Computed values

[r2SCAN] monoclinic WMo₄S₁₀ in Cm (remark: doubtful: it includes the strain energy of another functional's geometry): formation enthalpy = -0.98 eV per atom
[HSE06] Sc2CoSi2 in C2/m, (010) surface, 5.9 Å film: workfunction = 3.99 eV
[HSE06] zircon-type holmium orthovanadate: calculated energy of the lowest unoccupied state relative to the highest occupied state = 0.018 eV, largest local magnetic moment (spin contribution) = 3.953 μB
[HSE06] VIr₈, (110) slab, t_film ≈ 11 Å, surface ∥ parent {100}_cubic, outermost Ir → Rh: workfunction = 4.77 eV
[mBEEF] cubic ScZrNi₂ in Fm3̄m, neutral scandium vacancy (V_{Sc}), supercell size: 32 atoms: average DOS within approximately ±0.4 eV of the Fermi level = 0.760 states/eV per atom
[r²SCAN+D3(BJ)] orthorhombic Ti₂NbSi₆ in C222, (0 0 1) face, 19.7 Å thick: surface energy = 2.47 J/m^2
[PBEsol] BaSrGe2 in Pmc21: θD^el = 240.2 K
[PBEsol] orthorhombic CoNi₃Cu₂ in Pmn2₁, (1 0 0) face, 4.9 Å thick: net magnetization = 0.62 μB/atom
[PBEsol] orthorhombic gadolinium monosilicide in Pnma, (0 1 0) face, 7.7 Å thick: average DOS within approximately ±0.2 eV of the Fermi level = 0.963 states/eV per atom, spin polarization ratio near the Fermi energy = -35.62 %, largest local magnetic moment (spin contribution) = 7.164 μB
[r2SCAN] rhombohedral La₂AsTe in R3̄m, neutral antisite tellurium on the arsenic sublattice (Te_{As}), 28-atom supercell, referenced to the pure elements: defect formation energy = 0.19 eV
[HSE06] monoclinic thallium hexafluoroantimonate in C2/m, (1 0 0) face, 11.4 Å thick: calculated band gap = 5.25 eV
[r²SCAN+rVV10] tetragonal CaRuO₄ in I4₁/amd, sodium on the calcium site (Na_{Ca}), 1 of 6 replaced (remark: doubtful): total magnetization of the cell = 0.021 μB, largest local magnetic moment (spin contribution) = 0.872 μB